When a C–vacancy defect pair (CAl–VO) in alpha-Al2O3 (R-3c) (charge +3, C1 symmetry, local vibrational mode: the 2nd highest of 3) is calculated with r²SCAN, the share of the mode's kinetic energy (on the defect's C) is 0.74, the share of the mode's kinetic energy (on an O 1.30 Å from the defect's C) is 0.14, the share of the mode's kinetic energy (on an O 1.29 Å from the defect's C) is 0.10 and the angle of the motion from the c axis (for the defect's C) is 89 degrees. When a Bi–N defect pair (Bi_Si–N_i) in Si (charge +2, Cs symmetry, local vibrational mode: the highest of 3) is calculated with r²SCAN, the share of the mode's kinetic energy (on the defect's N) is 0.76, the share of the mode's kinetic energy (on a Si 1.71 Å from the defect's N) is 0.14, the share of the mode's kinetic energy (on a Si 1.74 Å from the defect's N) is 0.05, the share of the mode's kinetic energy (on a Si 1.78 Å from the defect's N) is 0.05 and the angle of the motion from a ⟨111⟩ direction (for the defect's N) is 2 degrees. When a C–P defect pair (CSi–PSi) in β-Si3N4 (P6_3/m) (charge -1, C1 symmetry, local vibrational mode: the 5th highest of 5, in a phonon gap) is calculated with r²SCAN (remark: may lie within the host's longitudinal optical band), the share of the mode's kinetic energy (on the defect's C) is 0.19, the share of the mode's kinetic energy (on an N 1.51 Å from the defect's C) is 0.15, the share of the mode's kinetic energy (on a nearby N) is 0.10, the share of the mode's kinetic energy (on an N 1.53 Å from the defect's C) is 0.10, the share of the mode's kinetic energy (on a nearby Si) is 0.07 and the share of the mode's kinetic energy (on an N 1.52 Å from the defect's C) is 0.02. We ran r²SCAN on a C–Mg defect pair (CO–MgZr) in m-ZrO2 (charge +4, at a 3-fold site of O, C1 symmetry, local vibrational mode: the 3rd highest of 3, mostly of atoms other than the defect's C) and found that its share of the mode's kinetic energy (on an O 1.31 Å from the defect's C) is 0.39, its share of the mode's kinetic energy (on an O 1.27 Å from the defect's C) is 0.29, its share of the mode's kinetic energy (on an O 1.26 Å from the defect's C) is 0.29 and its share of the mode's kinetic energy (on the defect's C) is 0.03.